{"formula": "triclinic Tl4PdP2S8", "sg": "#2", "xc": "r2SCAN+rVV10", "average Tl Bader charge [e]": 0.64, "average Pd Bader charge [e]": 0.34, "average P Bader charge [e]": 1.59, "average S Bader charge [e]": -0.76}
{"formula": "Y2CuGa5", "sg": "I4mm", "xc": "r2SCAN", "number of electrons in occupied 4d states per Y atom": 2.3, "Y 4d-band center vs. E_F (occupied states) [eV]": -2.30, "number of electrons in occupied 3d states per Cu atom": 9.7, "Cu 3d-band center vs. E_F (occupied states) [eV]": -3.09, "number of electrons in occupied 4s states per Ga atom": 1.1, "Ga 4s-band center vs. E_F (occupied states) [eV]": -6.23}
{"formula": "triclinic AgTa2F12", "sg": "#2", "xc": "r2SCAN+rVV10", "single-crystal elastic constant C11 [GPa]": 31.8, "single-crystal elastic constant C12 [GPa]": 9.2, "single-crystal elastic constant C13 [GPa]": 14.9, "single-crystal elastic constant C22 [GPa]": 46.2, "single-crystal elastic constant C23 [GPa]": 16.2, "single-crystal elastic constant C33 [GPa]": 36.6}
{"formula": "rhombohedral Ca2AgZn16", "sg": "#160", "xc": "r2SCAN", "bulk modulus B [GPa]": 81}